Relaxed structures from a DFT study of the gas-phase protolysis ZrCl2F2 + HF → ZrClF3 + HCl

They can include metastable forms and fragments. Learned potentials proposed many of the starting structures.

The reactants' complex (2 Cl, 3 F, 1 H and 1 Zr atoms, singlet), relaxed in ωB97X-D3(BJ):
7
pbc="F F F"
Zr 0.034 -0.133 0.661
Cl -1.323 1.733 1.018
Cl 1.975 0.213 -0.69
F 0.843 -0.4 2.339
F -0.9 -1.757 0.425
F -0.733 0.097 -1.671
H 0.104 0.248 -2.081
